| Crystal | Space group | System | Method | Remark | Result | experimental value |
|---|---|---|---|---|---|---|
| MnPd6Rh | Fmmm | using the MnRhNi6 cell parameters | DFT (PBEsol) | - | ⟨dNN⟩ 2.474 angstrom; ⟨dNN⟩ (Pd site, 12-fold coordination) 2.507 angstrom | - |
| C12H8Br2AgN4 | P-1 | using the C12H8Br2CuN4 cell parameters | r2SCAN+D3(BJ) | - | ⟨dNN⟩ 1.286 angstrom; ⟨dNN⟩ (Ag site, 2-fold coordination) 2.163 angstrom | - |
| SrLaCuS3 | Cmcm | +1.6% uniaxial strain along [010], other dimensions held | DFT (r2SCAN) | - | ⟨dNN⟩ 2.560 angstrom; minimum first-shell distance around La 2.873 angstrom; longest center-to-vertex distance in the La coordination polyhedron 2.896 angstrom | - |
| ilmenite-type LiNbO3 | R-3 | +1.8% shear strain between [1-100] and [0001] | hybrid DFT (HSE06) | - | ⟨dNN⟩ 1.927 angstrom; minimum first-shell distance around Nb 1.873 angstrom; longest center-to-vertex distance in the Nb coordination polyhedron 2.121 angstrom | - |
| AuMnO2 | R-3m | on the lattice of AuCoO2 | DFT (r2SCAN) | - | ⟨dNN⟩ 1.972 angstrom; ⟨dNN⟩ (Mn site, 6-fold coordination) 1.956 angstrom | - |
| Ba3Ca2Nb4O15 | P3m1 | using the Ba3Sr2Nb4O15 cell parameters | hybrid DFT (HSE06) | - | ⟨dNN⟩ 2.056 angstrom | - |
| Ta3NbO10 | Cm | at 8 GPa | DFT (r2SCAN) | - | ⟨dNN⟩ 1.903 angstrom; minimum first-shell distance around O 1.879 angstrom; longest center-to-vertex distance in the O coordination polyhedron 2.137 angstrom | - |
| B12Lu | Fm-3m | - | DFT (PBEsol) | doubtful | ⟨dNN⟩ 1.779 angstrom; a 7.415 angstrom; ⟨dNN⟩ (Lu site, 24-fold coordination) 2.755 angstrom | a = 7.464 Å (UB12 type) |
| Au4CdHgBr8 | Amm2 | - | DFT (r2SCAN) | doubtful: two programs disagree under PBEsol | ⟨dNN⟩ 2.487 angstrom; a 9.132 angstrom; lattice parameter b 8.721 angstrom; lattice parameter c 11.13 angstrom; ⟨dNN⟩ (Au site, 4-fold coordination) 2.693 angstrom | - |
| Ag2S2Sr | I4_1/amd | +1.5% strain along the [100] axis, no transverse cell relaxation | hybrid DFT (HSE06) | - | ⟨dNN⟩ 2.505 angstrom; minimum first-shell distance around S 2.383 angstrom; longest center-to-vertex distance in the S coordination polyhedron 2.388 angstrom | - |
| Al7As7InP | Cm | +3% (100) biaxial strain, out-of-plane dimension fixed | DFT (r2SCAN) | - | ⟨dNN⟩ 2.484 angstrom; minimum first-shell distance around P 2.442 angstrom; longest center-to-vertex distance in the P coordination polyhedron 2.584 angstrom | - |
| Zr2TiAg3 | P4/mmm | on the lattice of Zr2TiZn3 | DFT (r2SCAN) | - | ⟨dNN⟩ 2.795 angstrom; mean radius of the first coordination shell around the silver site 2.958 angstrom | - |